We ran r2SCAN+rVV10 on a (11-20) slab of Ta2WMoP4 [#187] (d_slab = 4.9 Å) and found that its work function is 4.62 eV.

We ran LDA on a (110) slab of Mo3Cr [#123] (d_slab = 6.5 Å) and found that its work function is 4.95 eV.

When a (010) slab of ZrMo3C2N2 [#12] (d_slab = 7.4 Å) is calculated with r2SCAN+SOC, the work function is 3.59 eV.

We ran HSE12s on a (100) slab of ScNi2Al2 [#129] (d_slab = 3.8 Å) and found that its work function is 3.94 eV.

When the (010) surface of Mg2Y3Au3Zn [Amm2] (13.0 Å film) is calculated with PBEsol, the work function is 3.43 eV.

We ran HSE06 on a (100) slab of LaRhSiN [#129] (d_slab = 4.0 Å) and found that its work function is 3.09 eV.

When a (110) slab of RuSn [#221] (d_slab = 4.5 Å) is calculated with PBEsol, the work function is 4.68 eV.

We ran r²SCAN on a (101) slab of TaRu5Si4 [#123] (d_slab = 5.7 Å) and found that its work function is 4.70 eV.

We ran HSE06 on a (110) slab of L21 VNi2Ga (d_slab = 4.0 Å) and found that its work function is 4.86 eV.

We ran LDA on a (10-11) slab of Ti [#191] (d_slab = 6.8 Å) and found that its work function is 3.93 eV. In the lab, Ti (P63/mmc) shows a work function of 4.1 eV (approximate value, photoelectric threshold).

When a (100) slab of ZrCd [#129] (d_slab = 9.2 Å) is calculated with v2-sregTM, the work function is 3.58 eV.

When a (110) slab of La5SnTe4 [#87] (d_slab = 14.4 Å) is calculated with r²SCAN, the work function is 2.61 eV.

We ran PBEsol on a (11-20) slab of Ni3GeSi [#187] (d_slab = 9.5 Å) and found that its work function is 5.00 eV.

When the (100) surface of Sr2Pt2In [C2/c] (19.9 Å film) is calculated with AM05, the work function is 1.89 eV.

We ran PBEsol on a (001) slab of B1 AmP (d_slab = 11.2 Å) and found that its work function is 3.74 eV.

When a neutral Se vacancy (site 2 of 4) in a sheet of Nb3ReSe8 (36-atom cell) is calculated with PBEsol (remark: doubtful: the result may have an error that comes from the set-up or the analysis), the work function is 5.30 eV.

We ran LDA on a (111) slab of Rb2TaCl6 [#225] (d_slab = 5.7 Å) (remark: doubtful) and found that its work function is 3.58 eV.

When the (010) surface of Mn3Fe2Co [Cmm2] (3.9 Å film) is calculated with r²SCAN, the work function is 4.31 eV.

We ran optPBE-vdW on a (001) slab of VSiO3 [#15] (d_slab = 9.9 Å) (remark: not the ground state) and found that its work function is 4.29 eV.

When a (010) slab of V5Cu [#65] (d_slab = 18.0 Å) is calculated with r²SCAN, the work function is 4.79 eV.

When a (110)-cut slab of MgCu2In (~11 Å thick) is calculated with r²SCAN, the work function is 4.22 eV.

When a (110) slab of half-Heusler YbPtSb (d_slab = 9.2 Å) is calculated with SOGGA, the work function is 3.59 eV.

When a (110) slab of Mg2ZrRh [#99] (d_slab = 4.6 Å) is calculated with HSE06 (remark: doubtful), the work function is 3.74 eV.

When a (110) slab of ZrPdAg [#107] (d_slab = 12.3 Å) is calculated with TASK, the work function is 3.85 eV.

We ran HSE06 on a (110)-cut slab of Ag3Al7 (slab thickness ca. 12 Å, Miller indices {551} in the underlying cubic lattice, Sn substitution at the outermost Al positions) and found that its work function is 4.21 eV.

We ran MS-PBEl on a 2D sheet of NbMoSe3Te [#31] (1 ML) (remark: doubtful) and found that its work function is 5.41 eV.

We ran PBEsol on a (010) film of Co2Ge3 (about 10 Å thick, with Al for the outermost Ge) and found that its work function is 4.52 eV.

We ran PBEsol on a (11-20) slab of AuAg [#187] (d_slab = 5.7 Å) and found that its work function is 4.67 eV.

We ran HSE06 on a (110) slab of Sc2RuNi [#225] (d_slab = 6.7 Å) and found that its work function is 4.02 eV.

When the (110) surface of Te [Pm-3m] (11.1 Å film) is calculated with PBEsol, the work function is 4.72 eV. Experiment gives Te (P3121) a work function of 4.7 eV (polycrystal, preferred literature value).

When a (10-10) slab of ZrTaAlC [#186] (d_slab = 13.7 Å) is calculated with HSE12s, the work function is 3.93 eV.

We ran LDA on a 2D sheet of Si2Te [#63] (N = 2 layers) and found that its work function is 4.26 eV.